{"formula": "tetragonal NbVO4", "sg": "I-4m2", "xc": "GGA-PBE", "net spin moment [Bohr magnetons per atom]": 0.3}
{"formula": "trigonal Pd9PtFeMn", "sg": "P3m1", "case": "on the lattice of MnFePtNi9", "xc": "optB88-vdW", "net spin moment [Bohr magnetons per atom]": 0.7}